We ran PBEsol (partly with r²SCAN force constants) + T-matrix and Boltzmann transport on the Al_{i} defect in rutile GeO2 (space group P4_2/mnm) (charge +3, defect conc. 1E20 cm-3, w/o free-carrier scattering) (remark: the same calculation in r2SCAN missed its lab check on dopants that give free carriers; the defect's scattering is probably a little low) and found that its mean defect scattering rate of 1.5 THz phonons is 4.4 ns⁻¹, its mean defect scattering rate of 2 THz phonons is 15 ns⁻¹, its mean defect scattering rate of 3 THz phonons is 94 ns⁻¹, its mean defect scattering rate of 4 THz phonons is 250 ns⁻¹, its mean defect scattering rate of 6 THz phonons is 150 ns⁻¹ and its mean defect scattering rate of 8 THz phonons is 160 ns⁻¹.